Formula & Space group & Functional & Remark & N(E) within ~0.4 eV of EF [states/eV per atom] \\
\hline
orthorhombic Zr3SnS8 & Imm2 & optB86b-vdW & - & 0.231 \\
NbWMo2S8 & Cm & PBE+D3(BJ) & doubtful & 0.240 \\